Simulation summary

At the PBEsol level, interstitial N at the coincidence interface of Si-terminated CoSi2(111) with Ti(0001) (one solute atom per 0.86 nm², matched at 7:12 surface cells, rotated by 10.9°, Ti strained by -2.2% and -2.2%) (remark: the same calculation in r2SCAN missed its lab check; an idealized interface, with no sites tried inside the Ti; the partner has distorted; the fracture surfaces are metastable; the interface was relaxed in a higher electronic state; the conductor would break within itself first) shows a solute-induced change in the work of separation per solute atom in the Rice-Wang model, solute on the CoSi2 side after fracture (negative = embrittling) of 4.47 eV.
At the harmonic transition-state theory on rev-vdW-DF2 level, the reaction CH3C(C)C(CH3)O* → CH3C(C)C(CH2)O* + H* on Ru(0001) (remark: this method missed its lab check on barriers) shows a lg(k_fwd/s⁻¹) at 200 °C of 8.1, a lg(k_fwd/s⁻¹) at 300 °C of 8.8, a lg(k_fwd/s⁻¹) at 400 °C of 9.4 and a log10 kb (s⁻¹ per site, unit coverages) at 300 °C of 6.4.
At the r²SCAN+rVV10//rev-vdW-DF2 level, the elementary step CH3C* → CH3* + C* on C54-TiSi2(131) with Si/Ti termination (indexed with a < b < c) (remark: the same calculation in rev-vdW-DF2 missed its lab check; the surface itself rearranges) shows a forward activation barrier from the adsorbed reactant of 1.44 eV.
At the r²SCAN + Landauer transport level, P at the (310)[001] Σ5 STGB of bcc Mo (interstitial, 1.27 solute atoms/nm²) (remark: this method missed its lab check on pure metals' clean boundaries; may not be converged) shows an impurity-induced excess boundary resistance (resistance × area) of 0.079 fΩ m², a specific resistance of 0.747 fΩ m², an electron reflection coefficient R (mean) of 47.8 % and a ballistic Landauer conductance per unit area of 0.6401 ×10¹⁵ S/m².
According to PBE0-D3(BJ) on r²SCAN+rVV10 geometries, the reaction Si-O + H2 → Si-H + H-O of one molecule with one Si-O bond in organosilicate glass (SiCOH) with two methyl groups to three Si (modelled as Si27C18O45H54) (at one 1.64 Å bond picked as typical, with the attacked Si bonded to 3 O and 1 C, and the leaving O to 2 Si at an angle of 134° to the bond) (remark: the glass is a bond-switching model) has a calculated supercell bandgap at the Γ point prior to insertion of the molecule of 7.88 eV, a calculated zone-centre energy gap of the cell before the neighbouring molecule reacts of 7.94 eV, a calculated E_LUMO − E_HOMO at Γ for the TS cell of 6.61 eV and a calculated Γ–Γ gap of the periodic cell in the product configuration of 7.76 eV.
According to r2SCAN, an O atom (bonded to 1 In, 1 Ga and 2 Zn; 3.56 Å from the defect) at an O vacancy (charge +2; the missing O was bonded to 2 Ga and 1 Zn; nearest metals Ga at 1.8 Å, Zn at 2.0 Å, Ga at 2.7 Å, Zn at 3.0 Å and Zn at 3.5 Å) in amorphous In-Ga-Zn oxide (In:Ga:Zn = 1:3:6) (remark: such values missed their lab check; a learned potential made the glass; includes a lasting rearrangement of the glass) has a C_Q(¹⁷O) of 2.57 MHz and an asymmetry parameter of the nuclear quadrupole interaction of 0.15.
At the LAK on r²SCAN geometries level, an O atom (bonded to 2 Ga and 1 Zn; 2.75 Å from the defect) at an O vacancy holding one H (charge -1; as H on metal; the missing O was bonded to 1 In, 1 Ga and 2 Zn; nearest metals Ga at 1.5 Å, Zn at 1.9 Å, Zn at 2.6 Å, In at 2.7 Å and Ga at 3.6 Å) in amorphous In-Ga-Zn oxide (In:Ga:Zn = 1:3:2) (remark: such values missed their lab check; a learned potential made the glass; it may ionize in a larger cell; metals trap two of the electrons, and in HSE06 such forms are almost never as stable as charge +1; the sign means little, as η is near 1) shows a C_Q(¹⁷O) of 4.09 MHz.
At the PBE0-D3(BJ)//ωB97X-D3(BJ) level, gas-phase dissociative attachment (e + PH(CF3) → CF3 + PH⁻) (remark: not checked against measurements) shows a thermochemical threshold Eth(0 K) of 1.79 eV.
At the RPBE ΔSCF on r²SCAN+rVV10 geometries level, a Cl atom (bonded to Si of the surface; one of 2 alike) of reacted WCl6 (split into Cl4W (on Ni and Si) and 2 × Cl (on Si)) on clean NiSi(010) (Pnma setting, b the shortest axis) (surface coverage 0.89 nm⁻²) (remark: its lab check passed, but had no case like this; the thin slab distorts; the surface is metastable, as it has a lower form; other products may be lower) shows a Cl 2p3/2 core-electron binding energy (CEBE) from EF on a scale anchored to one measured line of 198.53 eV.
According to rev-vdW-DF2 on r²SCAN+rVV10 geometries, Rh (single atom) / free-standing pristine 1L InSe (remark: not checked against measurements) has a trans-sheet penetration energy barrier measured from the deepest adsorption or binding site of 1.75 eV.
At the LAK + Landauer transport level, the (11-21)[1-100] symmetric tilt grain boundary in hcp Zr (remark: the same calculation in r2SCAN missed its lab check) shows a specific resistance of 1.89 fΩ m², an electron reflection coefficient R (mean) of 47.6 % and a ballistic Landauer conductance per unit area of 0.2524 ×10¹⁵ S/m².
According to HSE06 ΔSCF on r²SCAN+rVV10 geometries, a C atom (in C8H12HfNO2; bonded to 3 H and N; one of 2 alike) of the adsorbed product of the step O-Hf(C5H5)(NMe2)2* + HCOOH → O-Hf(C5H5)(NMe2)(O2CH)* + HNMe2 (earlier: HfCp(NMe2)3 binds at O-H and loses NMe2 as HNMe2) on α-cristobalite SiO2(101) with 4.9 single silanols per nm² (coverage 0.61 per nm²) (remark: its lab check passed, but had no case like this; the product may have lower forms) has a binding energy Eb of the carbon 1s level with respect to the vacuum level of the surface without adsorbates (calibrated to one measured line) of 290.89 eV.
According to r²SCAN-D4/SMD//B3LYP-D4, In-N bond breaking by HF(aq) in InN modeled as an In(OH)F(H2O)-NHIn(OH)2(H2O) cluster (3 additional explicit water molecules, 1 M etchant, pathway in which the metal first binds the incoming group) (remark: this method missed its lab check; the metal has fewer neighbors than in many solids, so may react far more easily than its film; the metal may hold too few waters; ωB97M-V's barriers on metals are below measured ones; forms with a further bridge, which can be much lower, were left out) has a maximum Gibbs energy rise from the reactants or any minimum to a later transition state at 25 °C of 52.4 kJ/mol and a decadic logarithm of the Eyring–Polanyi rate per bond in s⁻¹ at 25 °C with etchant at 1 mol dm⁻³ of 3.6.
At the LDA level, wurtzite Al0.75Sc0.25N with Y on 8.33% of the cation sites ((0001) film at +3% biaxial strain, one quasi-random Al32Sc12Y4N48 cell, single domain) (remark: not checked against measurements) shows a second-order elastic constant C11 of 270 GPa, a second-order elastic constant C12 of 138 GPa, a second-order elastic constant C13 of 134 GPa, a second-order elastic constant C33 of 143 GPa and a second-order elastic constant C44 of 116 GPa.
According to r²SCAN-D4//ωB97X-D3(BJ), the gas-phase dissociative ionization e⁻ + RhCl(PF3) → RhCl⁺ + PF3 + 2 e⁻ (remark: not checked against measurements; a ground state's spin is unsure) has a thermochemical threshold Eth(0 K) of 10.93 eV.
According to RPBE + transition-state theory with r²SCAN vibrations, pentamolybdenum trisilicide (I4/mcm) (Si-rich by 0.2 at.%) (remark: the same calculation in r2SCAN missed its lab check on diffusion in compounds; a lower path may exist) has an Ea(Mo, ⊥ c, 300 °C) for net transport, non-tracer of 4.61 eV, a log10 D of Mo (D in cm²/s, net transport, not tracer) at 100 °C, perpendicular to the c axis of -63.7, a log10 D of Mo (D in cm²/s, net transport, not tracer) at 300 °C, perpendicular to the c axis of -42.3 and a log10 D of Mo (D in cm²/s, net transport, not tracer) at 400 °C, perpendicular to the c axis of -36.3.
According to PBEsol on HSE06 geometries, Ge on Si's site next to Zn on Si's site in diamond cubic Si (Fd-3m) (charge 0, spin 1, about Cs symmetry, nucleus: Si with 1 Zn at 2.33 Å and 3 Si at 2.34 Å, 3.98 Å from the atom with the most spin) (remark: the ground state is unsure; rough, as it's sensitive to the k-mesh; the isotropic part lacks core polarization) has a ²⁹Si isotropic hyperfine coupling constant of 5.32 MHz and a ²⁹Si dipolar hyperfine coupling T (A∥ = a_iso + 2T) of 0.68 MHz.
At the HSE06//r²SCAN+rVV10 level, the removal of one surface atom as CO(g) on diamond(100)(2×1) + 23.7 O/nm², adsorbed on the bare symmetric-dimer surface (cell area 1.01 nm²) (remark: not checked against measurements; a rebuilt layer, which a real surface needn't reach; an upper bound; r2SCAN+rVV10's magnetism here may be an artefact) shows an energy cost of removal at the easiest site found, with any ligands abstracted from the surface of 2.80 eV.
According to LAK on r²SCAN geometries, an O atom (bonded to 3 Ga at 1.85 to 2.13 Å) in am-Ga2O3 (pristine structure from quench run 3) (remark: such values missed their lab check; a learned potential made the glass; the sign means little, as η is near 1) has a C_Q(¹⁷O) of -3.15 MHz.
At the r²SCAN+rVV10 level, polar o-ZrO2 with 3.12% of the cations replaced by Ba and 1.56% of the O sites left vacant as compensation ((111) film, 0% biaxial strain, Zr31BaO63 SQS cell, homogeneous polarization switching via Pbcm with O crossing the cation planes) (remark: this method missed its lab check; real films switch at far lower fields) shows an intrinsic coercive field from the maximum slope of the switching path, forward of 15.2 MV/cm and an Ec,int from the path's maximum slope, backward direction of 14.2 MV/cm.
At the r2SCAN level, a Zn atom (neighbours O at 1.89, 1.90 and 1.92 Å; H at 1.64 and 1.96 Å; nearest metal Zn at 2.90 Å; 1.64 Å from the defect) at an O vacancy holding two H (charge +1; as two H on metals; the missing O was bonded to 2 Ga and 2 Zn; nearest metals Ga at 2.0 Å, Zn at 2.0 Å, Zn at 2.3 Å, Ga at 2.4 Å and Ga at 3.3 Å) in amorphous Ga-Zn-O with Ga:Zn = 5:1 (remark: a learned potential made the glass; the isotropic part lacks core polarization; this form is never the stable one in HSE06) shows a ⁶⁷Zn isotropic hyperfine parameter A_iso of -79.0 MHz, a principal ⁶⁷Zn HFCC (smallest in magnitude) of -57.0 MHz, an intermediate-magnitude ⁶⁷Zn A-tensor principal component of -76.0 MHz and a largest-magnitude principal value of the ⁶⁷Zn hyperfine tensor of -104 MHz.
According to r2SCAN, the perfect dislocation of 60° character in boron arsenide (F-43m) (Burgers vector 1/2⟨110⟩, line along ⟨110⟩, glide plane (111), core structure: glide set, with a 5/7 ring and a single period, dipole array with cores 17 Å apart) (remark: not checked against measurements; the cell has little or no gap, so it may not be converged) has a smallest bond angle in the arsenic-core dislocation structure of 86 deg and a maximum bond angle at the As core of 137 deg.
At the HSE06 level, S-site Hf in free-standing 2H-MoS2 single layer (remark: not checked against measurements) shows a formation energy when neutral (from hcp Hf and α-S) of 2.59 eV.
At the r²SCAN+rVV10 level, the reaction N-H* + BCl3 → N-BCl2* + HCl (first ligand exchange) on β-Si3N4(0001) bearing 6.0 NH2 groups and 6.0 NH groups per nm² (surface supercell of 1.50 nm²) (remark: not checked against measurements) shows a ΔE_ads before reaction (negative if bound) of -1.67 eV, a reaction energy with both reactants and products at infinite separation of -0.76 eV, a reaction energy from separated reactants to adsorbed products, before desorption of -0.95 eV and an energy of desorption of the gaseous product of 0.19 eV.
According to transition-state theory on rev-vdW-DF2//r²SCAN+rVV10, the ligand transfer F* + Al(CH3)3 → CH3* + AlF(CH3)2, which hands CH3 to a top La atom (originally bonded to 9 F) on LaF3(0001) facet (cell area 1.33 nm²) (remark: r2SCAN+rVV10 missed its lab check on barriers; a higher saddle may lie on the way; a lower path may exist; the products lie above the transition state) has a log10 of the rate of passing over the activation barrier in s⁻¹ per available site, gas reactant at 1 Torr, 250 °C of -4.6, a log10 of the rate of passing over the activation barrier in s⁻¹ per available site, gas reactant at 1 Torr, 350 °C of -4.0, a log10 of the rate coefficient in s⁻¹ for crossing the activation barrier from the adsorbed state, 150 °C of -6.2, a log10 of the rate coefficient in s⁻¹ for crossing the activation barrier from the adsorbed state, 250 °C of -2.7 and a log10 of the rate coefficient in s⁻¹ for crossing the activation barrier from the adsorbed state, 350 °C of -0.3.
At the r²SCAN+rVV10 level, the reaction HBr(g) → HBr(surface, split or whole) on rearranged form of bare monoclinic HfO2(001), after adsorbing 8.5 HBr per nm² (1.05 nm² cell) (remark: not checked against measurements; a rebuilt layer, which a real surface needn't reach) shows an average reaction energy from zero to this coverage of -1.46 eV and a ΔEr averaged over the coverage interval starting at 5.7 nm⁻² and ending at this coverage of -0.81 eV.
At the r²SCAN+rVV10 level, O/RuAl(110) with 4.0 O atoms nm⁻² adsorbed on the originally clean surface (cell area 1.00 nm²) (remark: r2SCAN+rVV10's magnetism here may be an artefact; this coverage is unstable against its neighbours, or a lower structure was missed) shows a Q_Bader (mean, before modification) of surface Ru that ends up bonded to 1 added O of -1.83 e, a Q_Bader (mean, after modification) of surface Ru bonded to 1 added O of -1.44 e, a dbb(Ru–Al), mean over intact back bonds, before modification, surface Ru bonded to 1 added O of 2.577 angstrom and a dbb(Ru–Al), mean over intact back bonds, after modification, surface Ru bonded to 1 added O of 2.585 angstrom.
According to PBEsol, an O vacancy in a TiN(111)/orthorhombic Hf0.5Zr0.5O2/TiN(111) stack with 5.6 extra O atoms per nm² (1.3 Å from the outermost atomic plane of the electrode at interface 2, coordinated by 3 Ti and 1 Zr, 6.3×10¹³ cm⁻²) (remark: one site in one model) has a number of electrons transferred from the defect to the electrode (Bader) of 0.77.
At the RPBE//rev-vdW-DF2 level, the reaction cyclo[CH(SiI2)CHCHCHCH]* → cyclo[CH(SiI)CHCHCHCH]* + I* on Si-terminated TiSi(210) (axes b < c < a) shows a forward activation barrier from the adsorbed reactant of 0.02 eV.
At the PBE0-D3(BJ)//ωB97X-D3(BJ) level, the reactant complex of the gas-phase abstraction AlH(CH3)2 + NH2 → Al(CH3)2 + NH3 (doublet) (remark: not checked against measurements) shows an enthalpy change from the free reactants at 298 K of -139.1 kJ/mol.
At the rev-vdW-DF2 level, the reaction H2* → 2 H* on Si-terminated CoSi2(111) precovered with 16.1 Si per nm² (A = 1.12 nm²) shows a H···H distance in the TS, breaking bond of 1.02 angstrom, a magnitude of the imaginary frequency at the transition state in the rigid-slab approximation of 1168 cm-1, a total net Bader charge of the adsorbed species in the TS geometry of -0.31 e and a change in forward activation energy on including zero-point energy of -0.03 eV.
At the r²SCAN + Boltzmann transport level, Pt2Al3 (P-3m1) (remark: this method missed its lab check) shows a ρph along the a axis at 373 K of 6.59 μΩ-cm, a phonon-limited electrical resistivity along c at 373 K of 12.0 μΩ-cm and a direction-averaged phonon-limited resistivity at 373 K of 7.76 μΩ-cm.